Relaxed structures from a DFT study of the gas-phase protolysis Ni(dmap)2 + N2H4 → Ni(NH2NH)(dmap) + Hdmap; Hdmap: 1-dimethylamino-2-propanol, dmap: 1-dimethylamino-2-propoxide

They can include metastable forms and fragments. Learned potentials proposed many of the starting structures.

A free molecule (5 C, 15 H, 3 N, 1 Ni and 1 O atoms, singlet), relaxed in ωB97X-D3(BJ):
25
pbc="F F F"
Ni 0.611 -1.291 -0.102
C 0.06 1.513 2.785
H -0.562 2.424 2.834
H -0.036 0.973 3.739
H 1.116 1.806 2.667
C -0.358 0.594 1.638
H -1.437 0.349 1.79
O 0.422 -0.558 1.608
C -0.228 1.316 0.291
H -0.962 2.134 0.152
H 0.786 1.738 0.222
N -0.359 0.32 -0.807
C 0.193 0.842 -2.065
H 1.254 1.088 -1.927
H 0.105 0.074 -2.846
H -0.348 1.751 -2.388
C -1.768 -0.063 -1.011
H -2.182 -0.46 -0.076
H -2.367 0.81 -1.332
H -1.821 -0.846 -1.78
N 1.042 -2.511 -1.437
H 1.88 -2.237 -1.951
N 1.479 -2.954 -0.157
H 1.001 -3.793 0.15
H 2.478 -3.021 0.003

A free molecule (5 C, 15 H, 3 N, 1 Ni and 1 O atoms, triplet), relaxed in ωB97X-D3(BJ):
25
pbc="F F F"
Ni 0.488 0.956 -1.195
C -2.328 -1.871 -1.734
H -3.084 -1.069 -1.766
H -2.708 -2.691 -1.102
H -2.192 -2.251 -2.756
C -1.006 -1.32 -1.208
H -0.273 -2.157 -1.195
O -0.533 -0.287 -2.025
C -1.165 -0.791 0.223
H -2.031 -0.11 0.238
H -1.35 -1.599 0.957
N 0.02 0.003 0.609
C -0.278 0.91 1.722
H 0.619 1.504 1.938
H -1.094 1.588 1.432
H -0.584 0.347 2.624
C 1.167 -0.85 0.945
H 1.41 -1.503 0.096
H 2.03 -0.206 1.159
H 0.947 -1.48 1.828
N 1.724 2.215 -0.81
H 2.116 2.843 -1.505
N 2.4 2.344 0.437
H 3.395 2.176 0.309
H 2.308 3.297 0.78

The reactants' complex (10 C, 28 H, 4 N, 1 Ni and 2 O atoms, singlet), relaxed in ωB97X-D3(BJ):
45
pbc="F F F"
Ni 0.338 -0.116 0.288
C 0.544 -0.771 -3.721
H 1.228 -0.368 -4.487
H -0.466 -0.369 -3.905
H 0.5 -1.865 -3.833
C 1.002 -0.416 -2.309
H 2.033 -0.816 -2.178
O 0.137 -0.96 -1.352
C 1.035 1.096 -2.093
H 0.052 1.507 -2.362
H 1.814 1.612 -2.685
N 1.232 1.355 -0.645
C 2.655 1.296 -0.271
H 2.73 1.391 0.82
H 3.08 0.331 -0.577
H 3.219 2.109 -0.765
C 0.667 2.66 -0.259
H -0.396 2.679 -0.534
H 0.765 2.773 0.828
H 1.197 3.476 -0.783
C -0.173 0.768 4.194
H -1.057 1.365 3.92
H 0.635 1.463 4.469
H -0.416 0.151 5.076
C 0.269 -0.085 3.007
H 1.149 -0.684 3.338
O 0.592 0.713 1.912
C -0.833 -1.051 2.577
H -1.763 -0.479 2.441
H -1.02 -1.865 3.304
N -0.476 -1.613 1.252
C 0.572 -2.644 1.361
H 1.46 -2.225 1.851
H 0.209 -3.508 1.946
H 0.844 -2.968 0.348
C -1.658 -2.185 0.588
H -2.068 -3.017 1.189
H -2.418 -1.403 0.465
H -1.362 -2.545 -0.405
N -2.613 0.262 -1.56
H -1.69 -0.175 -1.579
H -3.239 -0.287 -2.143
N -2.488 1.599 -2.046
H -3.223 2.156 -1.628
H -2.6 1.651 -3.055

A free molecule (5 C, 15 H, 3 N, 1 Ni and 1 O atoms, singlet), relaxed in ωB97X-V:
25
pbc="F F F"
Ni 0.592 -1.254 -0.104
C 0.07 1.502 2.786
H -0.541 2.421 2.842
H -0.031 0.958 3.738
H 1.13 1.782 2.666
C -0.361 0.592 1.635
H -1.445 0.36 1.79
O 0.404 -0.567 1.596
C -0.224 1.312 0.288
H -0.958 2.129 0.139
H 0.792 1.736 0.224
N -0.345 0.307 -0.802
C 0.203 0.826 -2.064
H 1.264 1.082 -1.928
H 0.12 0.054 -2.843
H -0.346 1.731 -2.39
C -1.752 -0.089 -1.007
H -2.167 -0.485 -0.07
H -2.357 0.779 -1.335
H -1.796 -0.877 -1.773
N 1.025 -2.459 -1.44
H 1.871 -2.188 -1.944
N 1.446 -2.912 -0.157
H 0.961 -3.752 0.139
H 2.444 -2.988 0.011
